DFT results

compound & space group & method & result \\
\hline
Sc4Rh2PdAu & R-3m & r²SCAN & electrons per atom (filled shells, Sc 3d) 1.8; band centre from the Fermi level (filled shells, Sc 3d) -2.54 eV; electrons per atom (filled shells, Rh 4d) 8.5; band centre from the Fermi level (filled shells, Rh 4d) -2.65 eV; electrons per atom (filled shells, Pd 4d) 9.3; band centre from the Fermi level (filled shells, Pd 4d) -3.85 eV \\
Ag2Au8Bi & C2/m & r²SCAN & states at Fermi level with spin-orbit coupling 0.25 per eV per atom \\
PtPd$_3$Tl$_2$S$_6$ & P$\bar{3}$m1 & r²SCAN & band centre from the valence band top (filled shells, Pt 5d) -3.75 eV; electrons per atom (filled shells, S 3p) 4.5; band centre from the valence band top (filled shells, S 3p) -3.10 eV \\
AmRa$_5$O$_6$ & C2/m & r²SCAN & computed band gap 0.00 eV \\